compound  case  functional  remark  ¹⁷O quadrupolar coupling constant C_Q [MHz]  asymmetry parameter η of the electric field gradient tensor
a-InGaZnO4 (cooling rate 3 K/ps)  O atom (of a hydroxyl; neighbours Zn at 2.01 Å (which has 4 O), Zn at 2.03 Å (4 O), In at 2.19 Å (6 O); H at 1.004 Å; 1.0 Å from the defect) at interstitial H (charge +1; as a hydroxyl; nearest metals Zn at 2.4 Å, Zn at 2.4 Å, In at 2.6 Å, Zn at 2.7 Å and In at 2.9 Å)  LAK on r2SCAN geometries  such values missed their lab check; a learned potential made the glass  -4.48  0.51